{"formula": "SnTe (tin telluride)", "sg": "No. 62", "case": "two-dimensional crystal, 1-layer slab", "xc": "r2SCAN+rVV10", "ionization potential [eV]": 4.22}
{"formula": "Ta3Ni4", "sg": "No. 139", "xc": "vdW-DF-C09", "theoretical energy band gap [eV]": 0.00}
{"formula": "Sc8C3Se4O", "sg": "R-3m", "case": "neutral Sc vacancy (next to 3 C), 32-atom cell, from the pure elements", "xc": "optB88-vdW", "remark": "doubtful: it includes the strain energy of another functional's geometry", "formation energy E_f [eV]": 4.85}
{"formula": "YFe2BSi", "sg": "No. 107", "case": "neutral Si-on-B antisite, 25-atom cell, μ_i = μ_i(pure element)", "xc": "r2SCAN meta-GGA", "formation energy E_f [eV]": -0.46}